First-principles data

When SrCu4As2 (space group R-3m) is calculated with DFT (r2SCAN), the hexagonal lattice constant a is 4.155 angstrom and the c_hex is 23.619 angstrom.
We ran DFT (r2SCAN) on Pca2₁ HfO2 with 3.12% Gd on cation sites and 1.56% F on anion sites (no applied stress, one SQS realization with cell contents Hf31GdO63F) (remark: not checked against measurements) and found that its a-axis length is 5.258 angstrom, its b-axis lattice constant is 5.044 angstrom and its cell parameter c is 5.075 angstrom.